Simulation summary

Within G0W0@r2SCAN, stannite-type copper cobalt tin sulphide (on the r2SCAN structure) is found to have a calculated minimum direct band gap of 1.07 eV.